DFT results

With DFT (LDA), we obtain for h-BN-like bulk Al0.67Sc0.33N (layers kept flat) with 4.17% cation-site Be and 4.17% anion-site O substitution (fully relaxed, single Al30Sc16Be2N46O2 SQS) (remark: not checked against measurements) a lattice constant a of 3.396 Å and a lattice constant c of 4.232 Å.
Calculations on BaTiO3 [P4mm] (tetragonal perovskite structure) with RPBE (remark: in r2SCAN the structure is unstable, or nearly so, even before it's strained) yield a lattice constant a of 3.987 Å and a lattice constant c of 4.439 Å.
With DFT (LDA), we obtain for a rutile TiO2/HfO2 (110) superlattice (cation planes per layer: 1 and 1 alternating, stress: 0, space group: Pm, axes: ideal rutile cell, a ≤ b) (remark: not checked against measurements) a lattice constant a of 4.699 Å, a lattice constant b of 4.699 Å, a lattice constant c of 3.081 Å, a volume per formula unit of 34.01 Å³ and a largest deviation of a cell angle from 90° of 1.3 degrees.
Calculations on layered hexagonal (held flat) GaN with B on 4.17% of the cation sites (clamped to the wurtzite phase's (0001) plane at +1% biaxial strain, one quasi-random Ga46B2N48 cell) with DFT (LDA) (remark: not checked against measurements) yield a lattice constant a of 3.158 Å and a lattice constant c of 5.001 Å.
With DFT (LDA), we obtain for GaN in the flat-layer P6_3/mmc-type hexagonal structure (planarity imposed), 8.33% of cation sites occupied by Y (pinned to the wurtzite polymorph's (0001) surface mesh, biaxial in-plane strain of +3%, cation disorder from a single Ga44Y4N48 SQS) (remark: not checked against measurements) a lattice constant a of 3.302 Å and a lattice constant c of 4.750 Å.
With DFT (LDA), we obtain for rutile TiO2 with 1 Si for Ti in 8 formula units ((110) film at 0% biaxial strain, space group C2/m, the ideal rutile cell's axes a ≤ b) (remark: not checked against measurements; for one orientation of the dopants) a lattice constant a of 4.506 Å, a lattice constant b of 4.506 Å, a lattice constant c of 2.895 Å, a volume per formula unit of 29.39 Å³ and a largest deviation of a cell angle from 90° of 0.1 degrees.
Calculations on (Zn, W)-codoped w-AlN with Zn on 12.5% and W on 4.17% of cation sites (fully relaxed, single Al40Zn6W2N48 SQS) with DFT-PBEsol (remark: not checked against measurements) yield a lattice constant a of 3.149 Å and a lattice constant c of 5.020 Å.
Calculations on rock salt Al0.83Sc0.17N with Gd on 16.7% of the cation sites (stress-free, one quasi-random Al32Sc8Gd8N48 cell) with r2SCAN+rVV10 (remark: not checked against measurements) yield a lattice constant a of 4.336 Å.